r2SCAN+rVV10 predicts that the reaction Si-N + CH3OH → Si-OCH3 + H-N of one molecule with one Si-N bond in amorphous SiBCN with 8% H (modelled as Si28B24N54C8H10) (at one 1.78 Å bond picked as typical, with the attacked Si bonded to 4 N, and the leaving N to 3 Si at angles of 111° and 122° to the bond) (remark: the glass is a bond-switching model; this glass's gap and easiest reactions may be those of defects) has a zero-point energy correction to the pre-reaction complex energy (relative to the free gas and the empty glass) of 0.15 eV and a ZPE-corrected minus uncorrected reaction energy (both measured from the free gas and the empty glass) of 0.14 eV.